Simulation summary

## HfMn5As4 (space group Cm)
GGA-PBE results
electronic density of states near the Fermi level (within about 0.4 eV): 0.696 states/eV per atom
spin polarisation near the Fermi level: -9.68 %
largest atomic spin magnetic moment: 3.092 μ_B

## TiTaCN (space group R3m), Nb substituting for Ta, 1 in 7
r²SCAN results
electronic density of states near the Fermi level (within about 0.4 eV): 0.317 states/eV per atom

## TiWSi4 (space group F222)
GGA-PBE results
electronic density of states near the Fermi level (within about 0.4 eV): 0.342 states/eV per atom

## TaNbN2 (space group P31m)
AM05 results
electronic density of states near the Fermi level (within about 0.4 eV): 0.123 states/eV per atom

## ScTaNb2Re2 (space group Imm2)
r²SCAN results
electronic density of states near the Fermi level (within about 0.4 eV): 0.479 states/eV per atom

## Sn2CGe (space group Cm), B substituting for Sn (next to 1 C), 1 in 18
revPBE+D3(BJ) results
electronic density of states near the Fermi level (within about 0.4 eV): 0.155 states/eV per atom

## CuRh2Se4 (space group I4_1/amd)
r2SCAN+SOC results
electronic density of states near the Fermi level (within about 0.4 eV): 0.438 states/eV per atom

## Zr3Sn (space group Fm-3m), neutral antisite Zr on the Sn sublattice, 32-atom cell
GGA-PBE results
electronic density of states near the Fermi level (within about 0.4 eV): 1.277 states/eV per atom

## NaSb2 (space group Fd-3m), neutral Na vacancy, 48-atom cell
r²SCAN results
remark: doubtful
electronic density of states near the Fermi level (within about 0.4 eV): 0.224 states/eV per atom

## Heusler LiPd2Ge, neutral antisite Ge on the Pd sublattice, 32-atom cell
r²SCAN results
electronic density of states near the Fermi level (within about 0.4 eV): 0.344 states/eV per atom

## VTaO4 (space group Pmma)
r²SCAN results
electronic density of states near the Fermi level (within about 0.4 eV): 0.159 states/eV per atom
spin polarisation near the Fermi level: 94.03 %
largest atomic spin magnetic moment: 1.727 μ_B

## Ti2NbAl9 (space group P-1), neutral Al vacancy (site 2 of 4), 24-atom cell
r²SCAN results
electronic density of states near the Fermi level (within about 0.4 eV): 0.490 states/eV per atom

## NbWGeSi3 (space group Amm2), neutral antisite Ge on the W sublattice, 36-atom cell
GGA-PBE results
electronic density of states near the Fermi level (within about 0.4 eV): 0.325 states/eV per atom

## TaWMo2S8 (space group Pmm2), neutral antisite W on the S sublattice (next to 1 Mo and 2 W), 24-atom cell
LDA results
electronic density of states near the Fermi level (within about 0.4 eV): 0.297 states/eV per atom

## Zr3VN4 (space group Cmmm)
r²SCAN results
electronic density of states near the Fermi level (within about 0.4 eV): 0.279 states/eV per atom
spin polarisation near the Fermi level: -0.52 %
largest atomic spin magnetic moment: 1.677 μ_B

## Th2SiGe (space group Pmc2_1), neutral Th vacancy (next to 4 Ge and 3 Si), 32-atom cell
r2SCAN+rVV10 results
electronic density of states near the Fermi level (within about 0.4 eV): 0.627 states/eV per atom

## PbGe3 (space group P-4m2)
RPBE results
electronic density of states near the Fermi level (within about 0.4 eV): 0.117 states/eV per atom

## WSiC2 (space group P3m1)
r2SCAN+rVV10 results
electronic density of states near the Fermi level (within about 0.4 eV): 0.371 states/eV per atom

## BaSrRu2O6 (space group Amm2), neutral O vacancy (site 3 of 4), 30-atom cell
LDA results
electronic density of states near the Fermi level (within about 0.4 eV): 0.601 states/eV per atom

## fcc elemental silver, Pd on a lattice site, 1 in 27
GGA-PBEsol results
remark: doubtful
electronic density of states near the Fermi level (within about 0.4 eV): 0.237 states/eV per atom

## Ta2GeSi3 (space group C2)
GGA-PBE results
electronic density of states near the Fermi level (within about 0.4 eV): 0.314 states/eV per atom

## NbW2MoSe8 (space group Pmm2), neutral Se vacancy (next to 2 Mo and 1 W), 24-atom cell
GFN1-xTB (tight binding) results
electronic density of states near the Fermi level (within about 0.4 eV): 0.377 states/eV per atom

## hexagonal Mn3Sn (space group P6_3/mmc), substitutional Ga on the Sn site, 1 in 6
GGA-PBEsol results
electronic density of states near the Fermi level (within about 0.4 eV): 1.342 states/eV per atom
spin polarisation near the Fermi level: 31.32 %
total spin magnetic moment of the cell: 29.54 μ_B
largest atomic spin magnetic moment: 1.681 μ_B

## WGeSi (space group I4mm), neutral H interstitial, 27-atom cell
GGA-PBE results
electronic density of states near the Fermi level (within about 0.4 eV): 0.194 states/eV per atom